Simulation summary

Calculations on WAlO4 (space group Cmmm) (under biaxial strain of +2% in the (001) plane) with r²SCAN yield a longest Al–neighbour distance in the first coordination sphere of 1.940 angstrom and a relative change in the (001) interplanar spacing of -1.165 %.

Calculations on In2GaAlP3Sb (space group Cm) (+1% biaxial strain in the (001) plane) with HSE yield a longest Al–neighbour distance in the first coordination sphere of 2.615 angstrom and a relative change in the (001) interplanar spacing of -0.991 %.

Calculations on Ga3AlPAs3 (space group Pmm2) (+1.5% biaxial strain in the (001) plane) with r²SCAN yield a longest Al–neighbour distance in the first coordination sphere of 2.462 angstrom and a relative change in the (001) interplanar spacing of -1.342 %.

With r²SCAN, we obtain for GaAl2P3 (space group Imm2) a longest Al–neighbour distance in the first coordination sphere of 2.368 angstrom.

Calculations on GaAl2NP2 (space group Imm2) (at 3 gigapascals) with r²SCAN yield a longest Al–neighbour distance in the first coordination sphere of 1.872 angstrom and a relative volume change of -2.551 %.

With r²SCAN, we obtain for InAlPSb (space group Pmm2) (at 1 gigapascals) a longest Al–neighbour distance in the first coordination sphere of 2.627 angstrom and a relative volume change of -1.557 %.

With r²SCAN, we obtain for Hf2ZrGa3Al6 (space group Fmmm) (under biaxial strain of +1.6% in the (001) plane) a longest Al–neighbour distance in the first coordination sphere of 3.023 angstrom and a relative change in the (001) interplanar spacing of -0.303 %.

With r²SCAN, we obtain for InGa2AlSb4 (space group Amm2) (-1% biaxial strain in the (100) plane) a longest Al–neighbour distance in the first coordination sphere of 2.703 angstrom and a relative change in the (100) interplanar spacing of 0.624 %.